1. Cl at the asymmetric 35.4° grain boundary (1 -4 1)/(-11 -4 5) (Σ27) in L12 Al3Sc, lowest arrangement found, 1.88 solute atoms per nm²: RPBE (remark: not checked against measurements; the solute changed the boundary's structure; a lower structure may exist) average ΔE_seg per solute relative to the lowest-energy bulk site in Al3Sc (negative values favor segregation) -4.21 eV